Simulation summary

bare monoclinic-phase HfO2 (001) substrate, surface O atom (bonded to Hf, and to N of the adsorbate; 0.4 Å above the adsorbate-free surface's top heavy atom; one of 2 alike) beside reacted NF3 (split into N (on O) and 3 × F (on Hf)), coverage 0.95 per nm²
functional: r2SCAN on r2SCAN+rVV10 geometries
remark: the surface is metastable, as it has a lower form; other products may be lower; less sure, as electrons probably drifted into a level that the hole pulls down
q_Bader(O) with the core hole (hole charge included): -0.47 e

hydroxyl-terminated α-Al2O3(0001) at a bridging OH coverage of 15.3 nm⁻², surface O atom (bonded to 2 Al, and to Al of the adsorbate; accepting an H bond from O; 0.1 Å above the adsorbate-free surface's top heavy atom) beside the adsorbed product of the step O-H* + AlH3(NEtMe2) → O-AlH2(NEtMe2)* + H2, coverage 0.73 per nm²
functional: r2SCAN on r2SCAN+rVV10 geometries
remark: the product may have lower forms
atoms-in-molecules (AIM) charge on O in the ground state: -1.64 e
q_Bader(O) with the core hole (hole charge included): -0.93 e